CdSiP2 (space group I-42d)
functional: DFT-r2SCAN
effective hole mass mh* along the direction of largest mass: 0.56 mₑ
splitting between the top two valence bands at the VBM: 0.28 eV
minimum energy separation to the next conduction band for states near the CBM: 0.65 eV
smallest energy separation to the next band among states near the valence band maximum: 0.21 eV
magnitude of the exchange splitting of the conduction band edge: 0.00 eV
depth of the highest opposite-spin valence state below the valence band maximum: 0.00 eV
observed: hole mass 0.7 m_e (chalcopyrite)